Simulation summary

| Crystal | Case | Method | Remark | r(Si-C) [Å] | d(Si–Si) to the surface [Å] | Height z (z = 0 at the top heavy atom of the adsorbate-free surface) [Å] |
|---|---|---|---|---|---|---|
| clean Si(111) 2×2, adatom/rest-atom reconstructed | Si atom (in C3H9Si; bonded to 3 C, and to Si of the surface) of reacted SiMe3Cl (split into C3H9Si (on Si) and Cl (on Si)), coverage 0.65 per nm² | r²SCAN+rVV10 | the real surface's full reconstruction is left out; other products may be lower | 1.87 | 2.39 | 1.4 |